Computed values

When tetragonal Cr3La (I4/mmm, #139) is calculated with r²SCAN, the average volume per atom is 20.6 Å³ per atom.
We ran r²SCAN on rhombohedral Ir4Bi3CeO14 (R-3m, #166) and found that its modulus of rigidity is 85 GPa and its modulus of elasticity is 223 GPa.
When SrCuAsF7 (P-1) is calculated with r²SCAN, the formation energy is -2.69 eV per atom.
We ran r²SCAN on rhombohedral Fe3MnTi2 (R-3m, #166) and found that its net magnetic moment μ is 1.14 μB/atom.